First-principles data

PET-MAD (a learned potential) run on B hopping along Si⁰-Si²⁺-O at a Si(110)/SiO2 interface, model E (entry 21: Si-Si 2.37 Å, Si-O-Si 134°) with charge +1 finished: defect formation energy E_form (atom referenced to its energy in c-Si, reference host in the same charge state) = 2.02 eV, site energy difference (final site minus initial site) = 0.984 eV